| Compound | Case | Method | Remark | Result |
|---|---|---|---|---|
| gas-phase protolysis SiH3N(CH3)2 + CH3OH → SiH2(N(CH3)2)(OCH3) + H2 | - | PBE0-D3(BJ)//ωB97X-D3(BJ) | the same calculation in ωB97M-V missed its lab check on activation energies | activation enthalpy at 298 K (from separated reactants, singlet path) 101.0 kJ/mol |
| the gas-phase reaction Hf(MeCp)(OiPr)3 → Hf(MeCp)(OH)(OiPr)2 + propene | - | ωB97M-V//PBE0-D3(BJ) | not checked against measurements | activation enthalpy at 298 K (one step) 263.0 kJ/mol; Gibbs energy of activation at 298 K and 1 bar (one step) 260 kJ/mol; Gibbs energy of activation at 500 K and 1 bar (one step) 259 kJ/mol; Gibbs energy of activation at 700 K and 1 bar (one step) 257 kJ/mol |
| gas-phase reaction SiMe3(NMe2) + H2O → SiMe3(OH) + HNMe2 | - | ωB97M-V//PBE0-D3(BJ) | not checked against measurements; the barrier from the reactants' complex may be much higher | activation enthalpy at 298 K (one step, from separated reactants) 79.3 kJ/mol; Gibbs energy of activation at 298 K and 1 bar (one step, from separated reactants) 127 kJ/mol; Gibbs energy of activation at 500 K and 1 bar (one step, from separated reactants) 160 kJ/mol; Gibbs energy of activation at 700 K and 1 bar (one step, from separated reactants) 193 kJ/mol |
| gas-phase reaction Al(dmap)Cl2 → Al(CH3)Cl2 + CH3N(CH3)CH2CHO | dmap: 1-dimethylamino-2-propoxide | ωB97M-V//PBE0-D3(BJ) | this method missed its lab check on main-group barriers; the saddle lies below the separated products | activation enthalpy at 298 K (one step) 284.1 kJ/mol |
| the gas-phase reaction HCOOH → H2O + CO | - | ωB97M(2)//PBE0-D3(BJ) | the same calculation in ωB97M-V missed its lab check on main-group barriers | activation enthalpy at 298 K (one step) 278.6 kJ/mol |
| the gas-phase reaction SiHMe3 + HF → SiMe3F + H2 | - | CCSD(T)//PBE0-D3(BJ) | not checked against measurements; the barrier from the reactants' complex may be much higher | activation enthalpy at 298 K (one step, from separated reactants) 126.0 kJ/mol |
| gas-phase reaction HCl + cyclo[OSiH2OSiH2OSiH2] → HOSiH2OSiH2OSiH2Cl | second reactant: a molecular model of a siloxane ring of three Si; surface modeled: silica | PBE0-D3(BJ)//ωB97X-D3(BJ) | not checked against measurements; part of the path wasn't followed, so the barrier may be higher | activation enthalpy at 298 K (from separated reactants, singlet path) 69.8 kJ/mol |
| gas-phase reaction GeH3(OSiMe3) → GeH2 + SiMe3(OH) | - | ωB97M(2)//PBE0-D3(BJ) | not checked against measurements | activation enthalpy at 298 K (one step) 247.3 kJ/mol |
| gas-phase reaction HfCl4 + cyclo[OSiH2OSiH2OSiH2] → Hf(OSiH2OSiH2OSiH2Cl)Cl3 | second reactant: a molecular model of a siloxane ring of three Si; surface modeled: silica | ωB97M-V//ωB97X-D3(BJ) | not checked against measurements | activation enthalpy at 298 K (from separated reactants, singlet path) 38.9 kJ/mol |
| gas-phase reaction AsH2(NH2) → AsH + NH3 | - | CCSD(T)//PBE0-D3(BJ) | not checked against measurements; the products need a change of spin | activation enthalpy at 298 K (one step) 196.7 kJ/mol |
| gas-phase reaction Hf(NMe2)3(OMe) → HfH(NMe2)3 + HCHO | - | r2SCAN-D4//PBE0-D3(BJ) | not checked against measurements; the saddle lies below the separated products | activation enthalpy at 298 K (one step) 243.6 kJ/mol |
| gas-phase reaction AlH2(dmap) → AlH2(CH3N(CH2)CH3) + CH3CHO | dmap: 1-dimethylamino-2-propoxide | optB88-vdW//PBE0-D3(BJ) | the same calculation in ωB97M-V missed its lab check on main-group barriers; the saddle lies below the separated products | activation enthalpy at 298 K (one step) 223.8 kJ/mol |